Computed values

- Mg2CuBS4 [Pmn21, no. 31]: HSE theoretical least direct gap 3.84 eV
- Ti18Mn3BaO38 [R-3, no. 148]: r²SCAN+U theoretical least direct gap 0.49 eV
- Bi2Ba5O2 [P4/mmm, no. 123]: HSE theoretical least direct gap 0.71 eV
- In2SeS2 [R-3m]: r²SCAN+rVV10 theoretical least direct gap 1.03 eV
- Ag2TeO3 [P21/c]: HSE theoretical least direct gap 3.29 eV, theoretical band gap with spin-orbit coupling 3.09 eV
- InZn2LiSeS3 [P2/m, no. 10]: HSE theoretical least direct gap 2.56 eV
- Mg2PbO4 [P4122, no. 91]: HSE theoretical least direct gap 2.93 eV
- Al2AgPS6 [Fdd2, no. 43]: HSE theoretical least direct gap 3.74 eV, theoretical band gap with spin-orbit coupling 3.51 eV, density 2.81 g/cm³, energy above competing phases 45 meV/atom
- Na2Sr4O10 [C2/c, no. 15]: HSE theoretical least direct gap 4.70 eV, theoretical band gap with spin-orbit coupling 4.69 eV
- ScCuSrS3 [Cmcm, no. 63]: HSE theoretical least direct gap 2.13 eV
- FeMn2NaO6 [P63/mcm, no. 193]: r²SCAN+U theoretical least direct gap 2.13 eV
- BeZn3S4 [I-42m, no. 121]: HSE theoretical least direct gap 4.06 eV
- Ba5Si4O8Cl10 [P-3m1, no. 164]: HSE theoretical least direct gap 5.79 eV, theoretical band gap with spin-orbit coupling 5.64 eV
- ordered Na0.5Li0.5F [Pnma, no. 62]: HSE theoretical least direct gap 8.94 eV
- AlNiO2 [C2/m, no. 12]: r²SCAN theoretical least direct gap 0.54 eV
- Bi2CaO6 [P-31m, no. 162]: HSEsol theoretical least direct gap 3.16 eV, theoretical band gap with spin-orbit coupling 2.93 eV, density 7.15 g/cm³, energy above competing phases 34 meV/atom